DFT results

According to PBEsol, the band of the torsion of OH bonded to Si (one mode per cell) at the reacting site after the step O-HfCl3* + NH3 → O-HfCl2(NH2)* + HCl (earlier: HfCl4 binds at O-H and loses Cl as HCl) on α-cristobalite SiO2(101) with 4.9 single silanols per nm² (1.6 nm² cell) (remark: not checked against measurements; the product may have lower forms; rough, from few k-points) has a total in-plane IR intensity per cell (both components added) of 130 km/mol.
At the r2SCAN+rVV10 level, the band of the Si-H stretch of SiH bonded to Ge and two Si (one mode per cell) at the reacting site before the step SiH2Cl* → SiH* + HCl(g) (at two bonded surface atoms (Ge-SiH2Cl and Ge-H)) on otherwise H-covered Si(110) (1.3 nm² cell) (remark: not checked against measurements; this method's intensities are noisy on Si and Ge, and weak ones by twofold or more) shows an IR band intensity per simulation cell (electric field along the surface normal) of 5.8 km/mol.
At the PBEsol level, the band of the wag of NH2 bonded to Hf and Si (the higher in wavenumber of 2 such; one mode per cell) at the reacting site after the step N-H* + Hf(OMe)4 → N-Hf(OMe)3* + MeOH on β-Si3N4(0001) with 6.0 NH2/nm² and 6.0 NH/nm² (A_cell = 1.5 nm²) (remark: not checked against measurements; the product may have lower forms; rough, from few k-points) shows a total in-plane IR intensity per cell (both components added) of 110 km/mol.